Calculated properties

[Boltzmann equation in r2SCAN, with Pt's mass set to 54.9] pyrochlore Y2Pt2O7, temperature: 300, grain: 20, mass of: Pt, mass: 54.9: κl,avg (T = 300 K, grain size 20 nm, BTE/r2SCAN, mass of one species altered) = 4.08 W/mK
[Boltzmann equation in r2SCAN+rVV10, with S's mass set to 79] MgZnTeS (space group R3m, rhombohedral), temperature: 300, grain: 20, mass of: S, mass: 79.0: κl,avg (T = 300 K, grain size 20 nm, BTE/r2SCAN, mass of one species altered) = 3.71 W/mK
[Boltzmann equation in r2SCAN, with Mg's mass set to 79] Mg3TeSe2 (space group Cc, monoclinic), temperature: 300, grain: 20, mass of: Mg, mass: 79.0: κl,avg (T = 300 K, grain size 20 nm, BTE/r2SCAN, mass of one species altered) = 2.20 W/mK
[Boltzmann equation in r2SCAN+rVV10, with Li's mass set to 23] LiSnN (space group P63mc, hexagonal), temperature: 300, grain: 20, mass of: Li, mass: 23.0: κl,avg (T = 300 K, grain size 20 nm, BTE/r2SCAN, mass of one species altered) = 2.22 W/mK